Na2BaO2 (space group P-3m1) by r2SCAN+rVV10 -> net moment 0.00 μB per atom
BeBF<sub>5</sub> (space group C2, no. 5) by r2SCAN+rVV10 -> net moment 0.00 μB per atom
CaSn2Br6 (space group P-31m) by r2SCAN+rVV10 -> net moment 0.00 μB per atom
SnHfOs<sub>2</sub> (space group Fm-3m, no. 225) by PBE -> net moment 0.00 μB per atom